Computed values

Formula  Space group  Functional  Result  experiment
CaO4S  I41/amd  DFT (PBEsol)  elastic constant C33 221.7 GPa; elastic constant C44 42.92 GPa; Poisson's ratio (Hill average) 0.308; longitudinal speed of sound in a polycrystal 6.365 km/s; transverse speed of sound in a polycrystal 3.351 km/s; elastic Debye temperature 483.3 K  CaO4S (anhydrite, Cmcm): Poisson's ratio 0.27 (isotropic polycrystalline average), longitudinal speed of sound 6.15 km/s, transverse speed of sound 3.37 km/s
Al5As2Sb3  R-3m  DFT (PBEsol)  density of states within about 0.2 eV of the Fermi level 0.408 states/eV per atom  -
zirconium tantalum carbide (Zr3TaC4)  Cmmm  r2SCAN+SOC  volume 12.5 Å³/atom  -
fcc Pd  -  HSE06 hybrid DFT  density of states within about 0.2 eV of the Fermi level 1.536 states/eV per atom; mean Fermi velocity 3.698 10⁵ m/s  -